Calculated properties

compound & symmetry & method & result \\
\hline
YAuO2 & R-3m & r²SCAN & D$_{calc}$ 8.00 g cm⁻³; crystal binding energy relative to isolated atoms 5.75 eV/atom \\
Hf$_2$ScB$_2$N$_2$ & R$\bar{3}$m & optB86b-vdW & D$_{calc}$ 9.95 g cm⁻³; energy relative to competing phases 27 meV atom⁻¹; electronic density of states at the Fermi level N(E$_F$) 0.14 per eV per atom \\
Sc$_3$C$_2$O & P$\bar{3}$m1 & r²SCAN & D$_{calc}$ 3.95 g cm⁻³; energy relative to competing phases 142 meV atom⁻¹; electronic density of states at the Fermi level N(E$_F$) 0.29 per eV per atom \\
V$_3$B$_8$ & C2/m & GGA-PBEsol & D$_{calc}$ 4.72 g cm⁻³; energy relative to competing phases 38 meV atom⁻¹; electronic density of states at the Fermi level N(E$_F$) 0.27 per eV per atom \\
GeSi$_2$As$_3$ & P6$_3$/mcm & r2SCAN+rVV10 & D$_{calc}$ 4.23 g cm⁻³; energy relative to competing phases 18 meV atom⁻¹; crystal binding energy relative to isolated atoms 3.89 eV/atom \\
ThCr2Si2-type Pd$_2$BaAs$_2$ & I4/mmm & r²SCAN & D$_{calc}$ 7.80 g cm⁻³; energy relative to competing phases 25 meV atom⁻¹; crystal binding energy relative to isolated atoms 4.02 eV/atom; electronic density of states at the Fermi level N(E$_F$) 0.43 per eV per atom \\
Ga$_7$InLi$_8$Te$_{16}$ & P2 & r2SCAN+rVV10 & D$_{calc}$ 4.70 g cm⁻³; energy relative to competing phases 21 meV atom⁻¹; crystal binding energy relative to isolated atoms 3.10 eV/atom \\
PtMnO$_4$ & P2$_1$2$_1$2 & r2SCAN+U & D$_{calc}$ 8.73 g cm⁻³ \\